Calculated properties

## HfO2/SiO2 dielectric stack on the (001) surface of Si0.75Ge0.25 constrained in plane to the Si lattice constant, Hf atom (bonded to 7 O at 2.07 to 2.30 Å; 4.0 Å into the amorphous HfO2 from the SiO2/HfO2 interface nearest the channel's upper face) in a stack
HSE results
remark: one small model of the interface; the alloy is an ordered stand-in
ground-state IAO charge of Hf: 1.55 e

## amorphous HfO2 film on a monolayer of WSe2, Hf atom (bonded to 6 O at 1.97 to 2.48 Å; 4.8 Å from the defect's centre; 3.5 Å into the amorphous HfO2 from the interface) at an O vacancy with added H (charge +3; 0.9 Å into the amorphous HfO2 from the interface) in a stack
HSE06 on HSE06+D3(BJ) geometries results
remark: one small model of the interface; includes a wider rearrangement of the stack; an unsure alignment; atoms move off their sites; the passivant doesn't stay bonded at the defect
ground-state IAO charge of Hf: 1.55 e